According to rev-vdW-DF2//r²SCAN+rVV10, Fe(CO)5/α-cristobalite SiO2(101), single-silanol density 4.9 nm⁻² (molecular adsorption, coverage 0.61 nm⁻²) (remark: the same calculation in r2SCAN+rVV10 missed its lab check) has an adsorption energy (negative if bound) of -0.42 eV. At the RPBE-D3//r²SCAN+rVV10 level, bare m-ZrO2(-111) with adsorbed CO (molecular adsorption, coverage 0.75 nm⁻²) shows an adsorption energy (negative if bound) of -0.39 eV. At the HSE06-D3//r²SCAN+rVV10 level, HNO3-adsorbed hydroxylated α-Al2O3 (0001) surface, 15.3 bridging OH groups/nm² (molecular adsorption, coverage 0.73 nm⁻²) (remark: not checked against measurements) shows an adsorption energy (negative if bound) of -1.05 eV. At the vdW-DF2 level, TiCl4 on TiN(111) covered by a full layer of F at the positions the next N atoms would take (molecular adsorption, coverage 1.08 nm⁻²) (remark: not checked against measurements; an idealized termination) shows an adsorption energy (negative if bound) of -0.40 eV. At the r²SCAN+rVV10//rev-vdW-DF2 level, adsorbed Al(acac)(CH3)2 on ruthenium (0001) (acac: acetylacetonate) (remark: the same calculation in rev-vdW-DF2 missed its lab check; a pose with a barely broken bond is lower; some starts fell apart, so it may be short-lived) shows an adsorption energy (negative if bound) of -2.79 eV and a formation energy (against Al(s), CH4(g), H2O(g) and H2(g)) of 2.58 eV. At the HSE06-D3//r²SCAN+rVV10 level, bare m-HfO2(-111) with adsorbed AlCl3 (molecular adsorption, coverage 0.76 nm⁻²) (remark: not checked against measurements; counts from the monomer, though the vapour can be largely dimers) shows an adsorption energy (negative if bound) of -3.79 eV. At the RPBE-D3//r²SCAN+rVV10 level, SiH3(NEt2) adsorbed on Si(100)-(2×1), with one H on each dimer atom (molecular adsorption, coverage 0.85 nm⁻²) (remark: not checked against measurements) shows an adsorption energy (negative if bound) of -0.39 eV. At the optB88-vdW//rev-vdW-DF2 level, SiFI3 adsorbed on Ni/Si-terminated NiSi(111) (remark: the same calculation in rev-vdW-DF2 missed its lab check) shows an adsorption energy (negative if bound) of -0.83 eV and a formation energy (against HF(g), SiH4(g), HI(g) and H2(g)) of -4.11 eV. At the vdW-DF2 level, CF4 adsorbed on the bare (110) facet of Mo (molecular adsorption, coverage 0.89 nm⁻²) (remark: the same calculation in r2SCAN+rVV10 missed its lab check) shows an adsorption energy (negative if bound) of -0.16 eV. According to r²SCAN+rVV10, InMe3 adsorbed on bare β-Si3N4(0001) (molecular adsorption, coverage 0.67 nm⁻²) (remark: not checked against measurements; partly dissociated, with a bond stretched by over 18%; the surface is metastable, as it has a lower form; at best metastable, as a reacted form is lower in r2SCAN+rVV10) has an adsorption energy (negative if bound) of -3.27 eV. At the ωB97M-V//r²SCAN+rVV10 level, Ru(EtCp)2 adsorbed on bare rutile TiO2(110) (molecular adsorption, coverage 0.87 nm⁻²) (remark: not checked against measurements; depends on the slab's thickness) shows an adsorption energy (negative if bound) of -1.27 eV. According to rev-vdW-DF2//r²SCAN+rVV10, adsorbed CHF3 on 4H-SiC(0001):H with every surface Si site bearing one H (molecular adsorption, coverage 1.02 nm⁻²) (remark: not checked against measurements) has an adsorption energy (negative if bound) of -0.12 eV. According to rev-vdW-DF2, Al(C2H5)2(CH3O) surface species on an Al3Ta(110) slab with aluminum termination (remark: this method missed its lab check; some starts fell apart, so it may be short-lived) has an adsorption energy (negative if bound) of -2.15 eV and a formation energy (against Al(s), CH4(g), H2O(g) and H2(g)) of 1.11 eV. According to optB88-vdW//rev-vdW-DF2, the cyclo[CH2CH2CH2CH2CH2CH2CH2CH2] surface species on iridium (211) (remark: the same calculation in rev-vdW-DF2 missed its lab check) has an adsorption energy (negative if bound) of -1.08 eV and a formation energy (against CH4(g) and H2(g)) of 4.38 eV. At the r²SCAN+rVV10 level, SiCl4 adsorbed on an amorphous Si2N2O surface terminated with 1.7 NH2, 3.4 OH and 3.4 NH groups per nm² (molecular adsorption, coverage 0.85 nm⁻²) (remark: not checked against measurements; one small patch, and a learned potential made the glass; the surface is metastable, as it has a lower form) shows an adsorption energy (negative if bound) of -0.44 eV. At the rev-vdW-DF2 level, cyclo[CH2CH2CH2CHCH] adsorbate on the Al-terminated (110) surface of Al3Ti (remark: this method missed its lab check) shows an adsorption energy (negative if bound) of -0.53 eV and a formation energy (against CH4(g) and H2(g)) of 4.27 eV.